{"formula": "Lu2ZrSb2", "sg": "P4/nmm", "xc": "r2SCAN+rVV10", "enthalpy of formation [eV/atom]": -1.01}